rSCAN gives tetragonal Al2 Ga1 In1 P4 (P-42m) a theoretical band gap of 1.9 eV. DFT (PBE) gives a (0 1 0)-oriented orthorhombic Cl2 Li1 Na1 O8 surface (Amm2) (6.8 Å film) an ionization potential of 7.7 eV. DFT (PBE) predicts that a (1 1 0)-oriented zinc-blende AlP surface (3.9 Å film) has an electron affinity of 3.8 eV. DFT (PBEsol) gives a (1 0 0)-oriented monoclinic C6 Nb3 Ta2 W1 surface (C2/m) (9.4 Å film) a density of states within about 0.2 eV of the Fermi level of 0.392 states/eV per atom.